Computed values

diamond (C), Fe interstitial | HSE06 (remark: further charges may be stable) | ZPL for capture of a valence-band hole (initial charge state -1): 3.60 eV | lattice reorganization energy λ (h⁺ capture, initial q = -1): 0.12 eV | mean phonon energy ħω for hole capture at q = -1: 91 meV | lower limit of the Huang-Rhys parameter for hole capture at q = -1: 1.3 | classical activation energy for non-radiative capture of a hole by the defect with charge -1: 25.52 eV | peak photon energy emitted if hole capture by the -1 charge state is radiative: 3.49 eV
Y2B3C2 (space group Cmmm), B and Y on each other's sites, charge: 0 | r2SCAN (remark: ends as another defect, in which an exchanged atom lies far from the site that it was given) | antisite pair formation energy (nearby sites): 8.83 eV
zinc-blende GaSb (space group F-43m), Ga on Sb's site next to a vacancy of Sb | r2SCAN (remark: Ga_Sb–v_Sb(-3) can rearrange into a lower defect; the host may rearrange around Ga_Sb–v_Sb(-3); Ga_Sb–v_Sb can rearrange into a lower defect) | (-1/-3) thermodynamic transition level above the valence band edge: 0.45 eV
Dy1 H6 O6 P3 (space group C2/m, monoclinic), H vacancy defect, 8j site, fractional coordinates 0.24, 0.19, 0.87, in equilibrium with the competing phases the host would decompose into | r2SCAN+rVV10 with HSE06 band edges (remark: By its imaginary polar vibration the perfect crystal would distort at 0 K, and these numbers are for the undistorted form) | midgap formation energy: 1.40 eV
As4 Hg1 Mg1 Sn2 (space group I-4, tetragonal), Sn vacancy defect, 2d site at (0, 0.5, 0.75), at the chemical potential limit giving the lowest defect formation energy | r2SCAN+rVV10 with HSE06 band edges | midgap formation energy: 1.62 eV
rocksalt TiN(100) surface, terminated by TiN over TiN | r2SCAN | surface formation energy: 1.52 J/m2
Cd1 S1 (space group P6_3mc, hexagonal), Cl substituting for S, growth environment in which the defect forms most readily, lattice site 2b (1/3, 2/3, 0.44) | r2SCAN+rVV10 with HSE06 band edges | midgap formation energy: -0.17 eV
Cu2CdGeTe3S (space group Cm) | r2SCAN+rVV10 with HSE06 band edges | Fermi-level limit for hole doping measured upward from the top of the valence band: -0.14 eV | n-type pinning energy below the conduction band minimum: 0.30 eV